Calculations on Ru<sub>60</sub>Al<sub>15</sub>C<sub>25</sub> (amorphous) (melt-quenched) with DFT (PBEsol) (remark: some light atoms bonded to each other; not fully relaxed; a learned potential made the glass) yield a typical distance from Al to the nearest Al of 2.84 Å, a typical distance from Al to the nearest C of 2.43 Å, a typical distance from Al to the nearest Ru of 2.51 Å, a typical distance from C to the nearest C of 2.88 Å, a typical distance from C to the nearest Ru of 1.98 Å and a typical distance from Ru to the nearest Ru of 2.63 Å.